Calculations on tetragonal BaO2Sc2 (I4/mmm) with r2SCAN+rVV10 yield a mass density of 3.56 g cm⁻³, a signed distance to the hull of all other phases (positive above) of 154 meV per atom, a cohesion energy of 5.73 eV per atom and a D(EF) of 0.34 per eV per atom.
Calculations on cubic Mg2Si with r2SCAN+rVV10 yield a mass density of 2.01 g cm⁻³, a signed distance to the hull of all other phases (positive above) of -78 meV per atom and a cohesion energy of 3.02 eV per atom. When it is measured, the density is 1.95 g/cm³.
Calculations on DySeF (P4/nmm) with HSE06+D3 yield a mass density of 8.56 g cm⁻³ and a signed distance to the hull of all other phases (positive above) of -4 meV per atom.
Calculations on 1T-GeS2 (nonmagnetic calculation) with r2SCAN+rVV10 yield a mass density of 3.82 g cm⁻³ and a cohesion energy of 3.69 eV per atom. Experiment gives GeS2 (orthorhombic, Fdd2) a density of 2.94 g/cm³ (287 K). Experiment gives GeS2 (phase not stated) a cohesive energy of 3.63 eV per atom (heats of formation).
With DFT (r2SCAN), we obtain for tetragonal AgBa8N8O16Ta7 (P4mm) a mass density of 8.34 g cm⁻³, a signed distance to the hull of all other phases (positive above) of 227 meV per atom, a cohesion energy of 6.30 eV per atom and a D(EF) of 0.22 per eV per atom.
Calculations on orthorhombic N4Sc3Ta (Cmmm) with DFT (r2SCAN) yield a mass density of 7.01 g cm⁻³, a signed distance to the hull of all other phases (positive above) of 35 meV per atom, a cohesion energy of 6.90 eV per atom and a D(EF) of 0.21 per eV per atom.
Calculations on rhombohedral GaIn3O6 (R-3) with DFT (r2SCAN) yield a mass density of 6.93 g cm⁻³, a signed distance to the hull of all other phases (positive above) of 19 meV per atom and a cohesion energy of 4.57 eV per atom.
With DFT (r2SCAN), we obtain for orthorhombic BaP2Pd4 (Cmmm) a mass density of 7.72 g cm⁻³, a signed distance to the hull of all other phases (positive above) of 31 meV per atom, a cohesion energy of 4.35 eV per atom and a D(EF) of 0.62 per eV per atom.